Computed values

Compound	Space group	Case	Method	Remark	Result
ordered In0.4Ga0.6Sb	I-4m2, No. 119	neutral V(Ga) defect (site 2 of 2), 30-atom supercell	SG4	-	calculated E_LUMO − E_HOMO 0.000 eV
ScMnF5	C2/c	neutral F interstitial, 28-atom cell	DD-RSH-CAM	-	calculated E_LUMO − E_HOMO 3.604 eV; total magnetic moment per cell 19 μB; maximum spin magnetic moment on a single atom 4.460 μB
WMo3S6Te2	Pm	neutral S vacancy (site 6 of 6), 24-atom cell	rVV10	-	calculated E_LUMO − E_HOMO 0.067 eV
MgPd3O6	Cmmm	Li substituting for Mg, 1 in 4	HSE06	-	calculated E_LUMO − E_HOMO 0.000 eV
ordered NbAs0.25P0.75	Pc, No. 7	-	HSE06	doubtful	calculated E_LUMO − E_HOMO 0.290 eV
In6AlP6Sb	R3m, No. 160	neutral Al(P) defect (site 5 of 6), 42-atom supercell	HSE06	doubtful: the moment doesn't fit the electron count, so bands are partly filled on this k-mesh	calculated E_LUMO − E_HOMO 0.000 eV; total magnetic moment per cell 0.977 μB; maximum spin magnetic moment on a single atom 0.133 μB
BaPt	P63/mmc, No. 194	Al(Pt) defect, 25% Al substitution	LDA	-	calculated E_LUMO − E_HOMO 0.000 eV
InAlPAs	I212121	neutral P vacancy, 32-atom cell	HSE06	-	calculated E_LUMO − E_HOMO 0.000 eV